Task: estimate the GGA-PBEsol result for chalcopyrite CuInTe2 (sheared by +3.6% between the [110] and [001] axes) (remark: without LO-TO splitting).
Answer: highest-frequency Γ mode without LO–TO splitting 181 cm^-1

Q: What does Hartree-Fock give for CuZn2GaTe4 in I-42m ((100) biaxial strain, ε_∥ = +1.6%, ε_⊥ = 0) (remark: without LO-TO splitting)?
A: The highest-frequency Γ mode without LO–TO splitting is 200 cm^-1.

Task: estimate the GGA-PBEsol result for KAgF2 in P6_3/mmc ((11-20)-plane biaxial strain: -1.5%) (remark: without LO-TO splitting).
Answer: highest-frequency Γ mode without LO–TO splitting 344 cm^-1

Task: estimate the GGA-PBEsol result for V4MoAl in P4/mmm (remark: without LO-TO splitting).
Answer: highest-frequency Γ mode without LO–TO splitting 348 cm^-1